First-principles data

compound & case & functional & remark & result \\
\hline
anatase cell of 16 TiO$_2$ units with 1 Nd and 1 Ta occupying Ti positions & lowest arrangement found, stress-free, space group P1, the ideal anatase cell's axes a ≤ b & PBEsol on r²SCAN+rVV10 geometries & not checked against measurements & mean Z*$_{aa}$(Ti) 6.23 e; mean titanium dynamical effective charge along the b axis 6.26 e; average Born effective charge of Ti along the c axis 5.38 e; mean Z*$_{aa}$(Nd) 4.23 e; mean neodymium dynamical effective charge along the b axis 4.45 e; average Born effective charge of Nd along the c axis 4.48 e \\
(La, Sc) co-substituted perovskite BaTiO$_3$ (4 La on Ba sites and 4 Sc on Ti sites per 8 formula units) & one quasi-random cell, stress-free, space group Cc, pseudocubic axes a ≤ b ≤ c & PBEsol on r²SCAN+rVV10 geometries & not checked against measurements & mean Z*$_{aa}$(Ti) 5.83 e; mean titanium dynamical effective charge along the b axis 5.83 e; average Born effective charge of Ti along the c axis 5.82 e; mean Z*$_{aa}$(Sc) 4.41 e; mean scandium dynamical effective charge along the b axis 4.41 e; average Born effective charge of Sc along the c axis 4.63 e \\
perovskite BaTiO3 with 1 Pb for Ba in 8 formula units & stress-free, space group R3m, pseudocubic axes a ≤ b ≤ c & PBEsol on r²SCAN+rVV10 geometries & not checked against measurements & mean Z*$_{aa}$(Ti) 6.20 e; mean titanium dynamical effective charge along the b axis 6.20 e; average Born effective charge of Ti along the c axis 6.20 e; mean Z*$_{aa}$(O) -3.04 e; mean oxygen dynamical effective charge along the b axis -3.04 e; average Born effective charge of O along the c axis -3.04 e \\
perovskite CaTiO3 with 2 Na for Ca and 1 O vacancy in 8 formula units & lowest arrangement found, stress-free, space group P1, pseudocubic axes a ≤ b ≤ c & PBEsol on r²SCAN+rVV10 geometries & not checked against measurements & mean Z*$_{aa}$(Ti) 6.64 e; mean titanium dynamical effective charge along the b axis 6.41 e; average Born effective charge of Ti along the c axis 6.08 e; mean Z*$_{aa}$(O) -3.03 e; mean oxygen dynamical effective charge along the b axis -2.95 e; average Born effective charge of O along the c axis -2.86 e \\